Bi$_2$O$_3$ (10$\bar{1}$)/Si (100) / r2SCAN+rVV10 / work of separation 1.40 J/m^2 / minimum interfacial distance 1.64 Å / interface dipole barrier -1.53 eV
1L-ZrS$_3$ in contact with Td-MoTe$_2$ / r2SCAN+rVV10 / unrelaxed W$_{sep}$ 0.275 J/m^2 / vertical separation d$_z$ at the interface 3.37 Å / work function Φ of the contact 4.70 eV / vacuum level shift on adding the 2D layer 0.162 eV
CaB$_2$O$_4$ (101) contacted by CoSi (100) / r2SCAN+rVV10 with HSE06 band edges (remark: this method failed a lab check: a barrier's change between two metals on one substrate) / Φ$_{Bn}$ 2.55 eV / Φ$_{Bp}$ 4.67 eV
Zn$_3$P$_2$ (101) on Li$_2$S (111) / r2SCAN+rVV10 with HSE06 band edges / valence band offset of the film with respect to the substrate 2.49 eV / conduction band offset of the film with respect to the substrate -0.663 eV
SrAgP (10$\bar{1}$2) on NaN$_3$ (01$\bar{1}$2) / r2SCAN+rVV10 with HSE06 band edges / valence band offset of the film with respect to the substrate 3.37 eV / conduction band offset of the film with respect to the substrate -0.920 eV
F-43m BeS(110) on F-43m LiZnN(110), fit 2 / r2SCAN+rVV10 / work of separation 1.24 J/m^2 / minimum interfacial distance 1.57 Å / interface dipole barrier 2.24 eV
TbVO$_4$ (110)/Cu$_2$O (111) / r2SCAN+rVV10 / work of separation 1.24 J/m^2 / minimum interfacial distance 1.84 Å / interface dipole barrier 0.164 eV
NiAlGe (space group F-43m) / DFT-r2SCAN / formation energy -0.42 eV/atom
Cu$_3$VSe$_4$ (100) contacted by NbIr (110) / r2SCAN+rVV10 with HSE06 band edges (remark: this method failed a lab check: a barrier's change between two metals on one substrate) / Φ$_{Bn}$ 0.650 eV / Φ$_{Bp}$ 1.05 eV
FeNi (001)/TiSi (110) / r2SCAN+rVV10 / work of separation 4.24 J/m^2 / minimum interfacial distance 2.23 Å / contact potential 0.438 eV
amorphous Al2Si2O7 on GaN / dielectric-dependent PBE0 (remark: a learned potential made the glass) / calculated E$_g$,ins 8.55 eV
XeF$_4$ (100) on hexagonal BN (0001) / r2SCAN+rVV10 with HSE06 band edges / valence band offset of the film with respect to the substrate -3.04 eV / conduction band offset of the film with respect to the substrate -3.91 eV
cubic CdSe (110)/cubic GeTe (110), lattice match 2 / r2SCAN+rVV10 / work of separation 0.620 J/m^2 / minimum interfacial distance 2.93 Å / interface dipole barrier 0.319 eV
AlPSb (Sb fraction 0.25)/AlP interface, strained to GaAs (001) / HSE06 + spin-orbit coupling / conduction band offset of the second layer with respect to the first layer -0.198 eV / valence band offset of the first layer with respect to the second layer 0.580 eV / calculated energy gap of the first layer 1.50 eV / calculated energy gap of the second layer 1.89 eV
I4/mcm CuAl2(110) on P-4m2 InGaAs2(100) [zincblende (110)] / r2SCAN+rVV10 / minimum interfacial distance 2.42 Å / interface dipole barrier -0.293 eV
Al$_4$C$_3$ (0001) contacted by TiGe$_2$ (010) / r2SCAN+rVV10 with HSE06 band edges (remark: this method failed a lab check: a barrier's change between two metals on one substrate) / Φ$_{Bn}$ 1.14 eV / Φ$_{Bp}$ 1.01 eV
Np2Rh3As (space group R-3m) / DFT-r2SCAN / ρ 13.22 g/cm³ / energy relative to competing phases 27 meV atom⁻¹ / cohesive energy per atom 5.47 eV/atom / DOS(E$_F$) 0.62 per eV per atom
tetragonal MoO$_2$ (100)/Ir$_4$Si$_5$ (100) / r2SCAN+rVV10 / work of separation 1.60 J/m^2 / minimum interfacial distance 1.68 Å / contact potential 1.47 eV
TbHg (100)/monoclinic Ga$_2$O$_3$ (100) / r2SCAN+rVV10 (remark: this method failed a lab check: work of separation) / work of separation 2.70 J/m^2
AlB2-type YSi$_2$ (10$\bar{1}$0)/tetragonal GeO$_2$ (100) / r2SCAN+rVV10 / minimum interfacial distance 1.62 Å / interface dipole barrier -0.957 eV
LiCl (100)/tetragonal HfO$_2$ (001) / r2SCAN+rVV10 / work of separation 1.09 J/m^2 / minimum interfacial distance 1.90 Å / interface dipole barrier -0.921 eV
Au$_2$O$_3$ (010) contacted by Au (111) / r2SCAN+rVV10 with HSE06 band edges (remark: this method failed a lab check: a barrier's change between two metals on one substrate) / Φ$_{Bn}$ 1.37 eV / Φ$_{Bp}$ 1.13 eV
CaSb$_2$O$_6$ (10$\bar{1}$1) contacted by TiAl$_3$ (112), lattice match 4 / r2SCAN+rVV10 with HSE06 band edges (remark: this method failed a lab check: a barrier's change between two metals on one substrate) / Φ$_{Bn}$ 0.235 eV / Φ$_{Bp}$ 4.57 eV
GaN channel with an Al$_{0.7}$Mg$_{0.3}$O$_{1.35}$ dielectric / dielectric-dependent PBE0 (remark: a learned potential made the glass) / calculated E$_g$,ins 6.96 eV